Pd₄PbSi (Pmmn, no. 59), at the lattice parameters of Pd₄GeSi; WC; computed electronic band gap: 0.00 eV
RbInClBr (P4mm, no. 99); GW (G0W0 from PBE); computed electronic band gap: 4.08 eV